First-principles data

Crystal; Symmetry; Theory; Remark; Areal double-layer capacitance Cdl from DFT-RPBE [μF/cm²]; E_pzc from RPBE [V]
Cs2Pt4Ge3Si; P-4m2, No. 115; RPBE; on (001); 11.3; -2.33
Ga2SnBi2; I4/mmm, No. 139; RPBE; on (001); 18.3; -0.83
LiPrCo26Ni14Al4B12; R3m, No. 160; RPBE; on (0001); 15.2; -1.19
PbLu6Bi9Te24; R3m, No. 160; RPBE; on (0001); 11.8; 0.60
Ni4N; Pm-3m, No. 221; RPBE; on (100); 19.8; -0.22
Ni2Pt7; P-31m, No. 162; RPBE; on (0001); 13.8; 0.66
CoPd7; I4/mmm, No. 139; RPBE; on (114); 16.2; 0.21
ikunolite (Bi4S3); -; RPBE; on (0001); 10.6; -0.44